According to PBEsol, cubic GeMg₂O₄ [Fd-3m, cubic] has a calculated electronic band gap of 3.23 eV. Experimentally, GeMg2O4 (spinel, Fd-3m) has an optical gap of 5.1 eV (film, spectroscopic ellipsometry).
At the HSE03 level, the (0 1 0) face of monoclinic NiPt₂Ru₃ [Cm, monoclinic] (5.4 Å thick film) shows a net spin moment of 0.98 μ_B/atom.
At the PBEsol level, the (1 1 0) face of cubic CoFeGaRh [F-43m, cubic] (4.1 Å thick film) shows a net spin moment of 1.16 μ_B/atom.
At the PET-OMat-S (machine-learned potential) level, Ti2TaNbC3 [R3m] (remark: doubtful: the cell is unstable against strain in DFT) shows a second-order elastic constant C11 of 391.6 GPa, a second-order elastic constant C12 of 132.8 GPa, a second-order elastic constant C13 of 127.6 GPa, a second-order elastic constant C33 of 330.1 GPa and a second-order elastic constant C44 of -11.23 GPa.
At the PBEsol+DMFT level, the (0001) surface of TaCo3 [P63/mmc] (8.2 Å film) shows a largest screened d-shell local moment in the paramagnetic phase of 0.523 Bohr magnetons, a maximum instantaneous local moment of a d shell of 1.511 Bohr magnetons and a quasiparticle mass enhancement 1/Z of 1.702.
At the r2SCAN level, the (1 0 0) face of tetragonal Cu₈Pd [I4/mmm, tetragonal] (3.8 Å thick film) shows a γ_surf of 1.79 J/m2.
According to r2SCAN, SrMo6S8 [R-3] (remark: doubtful: the cell's symmetry or starting geometry may have kept it from a lower structure) has a cell length a of 9.290 Å and a lattice parameter c of 11.62 Å. In the lab, it shows a = 9.23, c = 11.47 Å (rhombohedral, hexagonal axes).
At the r2SCAN level, a Ti_Nb center in trigonal Ba₃FeNb₂O₉ [P-3m1, trigonal] (1-in-6 replacement) shows a ΔE_sub of -1.08 eV.
At the HSE06 level, a two-dimensional (2D) nanosheet of AlGaS₃ shows an ionization potential (IP) of 7.43 eV.
At the LDA+U level, a neutral V_Zn center in spinel Co₂O₄Zn (28-atom host supercell) (remark: doubtful: the run may have ended in a false, metastable or unconverged electronic or spin state) shows a net spin magnetisation per cell of 6 Bohr magnetons and a maximum atom-resolved spin moment of 1.566 Bohr magnetons.
According to r2SCAN, the (0 0 1) face of monoclinic CaCuLaTe₃ [P2₁/m, monoclinic] (9.6 Å thick film) has an E_vac − E_CBM of 3.63 eV.
At the HSE06 level, an As_Si center (site 1 of 7) in orthorhombic Si₁₃Sn [Imm2, orthorhombic] (1-in-26 replacement) (remark: doubtful: it includes the strain energy of another functional's geometry) shows a ΔE_sub of 0.54 eV.
According to LDA, a two-dimensional (2D) nanosheet of monoclinic In₂S₃ [Cm, monoclinic] (number of layers: 1) (remark: doubtful) has an E_vac − E_CBM of 5.37 eV.
At the PBEsol level, a neutral V_Sr center (site 1 of 2) in trigonal Fe₂NbO₉Sr₃ [P-3m1, trigonal] (45-atom host supercell, chemical potentials taken from the elemental phases) shows a formation energy of 6.72 eV.
At the PBEsol level, CaPd4Bi2 [P42/mnm] shows a second-order elastic constant C33 of 165.1 GPa, a second-order elastic constant C44 of 32.93 GPa and a ν_VRH of 0.393.
According to r2SCAN, a neutral V_Al center (site 1 of 4) in trigonal Al₄In₂P₅Sb [P3m1, trigonal] (36-atom host supercell, chemical potentials taken from the elemental phases) has a formation energy of 2.25 eV.
According to HSE06, the (010) surface of Mg3SeTe2 [Cc] (6.7 Å film) has a calculated direct band gap of 3.141 eV.
According to MS-B86bl, a Sr_Ti center (next to 10 Pd and 4 Ti) in tetragonal Pd₅Ti₃ [P4/mmm, tetragonal] (1-in-12 replacement) has a DOS near EF (about ±0.4 eV) of 0.716 states/eV per atom.
According to OFR2, the (10-11) face of rhombohedral Rh₄Ru [R-3m, rhombohedral] (9.2 Å thick film) has a DOS near EF (about ±0.2 eV) of 1.432 states/eV per atom.
According to PBEsol, tetragonal AgAlLa₄ [P4/mmm, tetragonal] has a DOS near EF (about ±0.2 eV) of 1.050 states/eV per atom.
At the HSE06 level, a (10-11) slab of TaTi₂ (thickness: approx. 9 Å) shows a calculated electronic band gap of 0.00 eV.
According to HSE06, a (001) slab of Ge₃Te₄ (~12 Å thick, outermost Te replaced by Se) has an electron work function of 5.19 eV.
According to r2SCAN, the (0 0 1) face of tetragonal Ag₂Cu₅ [I4/mmm, tetragonal] (11.9 Å thick film) has an electron work function of 4.23 eV.
According to r2SCAN, a neutral Ti vacancy (site 1 of 2) in SrPbTi2O6 [P-1] (40-atom cell) (remark: doubtful) has a net spin magnetisation per cell of 2 Bohr magnetons.
According to LDA, a Pt_Zr center in CdI2-type Te₂Zr (1-in-9 replacement) (remark: doubtful: it includes the strain energy of another functional's geometry) has a ΔE_sub of 2.96 eV.
At the r2SCAN+rVV10 level, the (10-10) surface of LaScCu4 [P6/mmm] (11.0 Å film) shows a DOS near EF (about ±0.2 eV) of 0.701 states/eV per atom.
According to HSE06, AgPtCu10 [I4/mmm] has an average volume per atom of 12.8 A^3/atom.
At the SevenNet-0 (machine-learned potential) level, the (1 0 1) face of tetragonal PSnSr₄ [P4/mmm, tetragonal] (17.4 Å thick film) shows a γ_surf of 0.27 J/m2.
At the r2SCAN level, a Cd_Ga center in rhombohedral Ba₂Ga₆PdPt [R-3m, rhombohedral] (1-in-18 replacement) shows a cell length a of 6.610 Å, a lattice parameter c of 17.98 Å, a ⟨d⟩ from the doped site to its 6 NNs of 2.839 Å and a change in average atomic volume of 1.190 %.
According to HSE06+D3(BJ), Bi substituting for Te in Hf4S7Te [Pm] (1 in 4) has a ΔE_sub of 1.88 eV.
At the PBEsol+D3(BJ)-ATM level, trigonal Cu₂P₂U [P-3m1, trigonal] shows a net spin moment of 0.40 μ_B/atom.
At the HSEsol level, the (0001) face of rhombohedral Al₂Fe₅ [R-3m, rhombohedral] (11.6 Å thick film) shows an electron work function of 3.85 eV.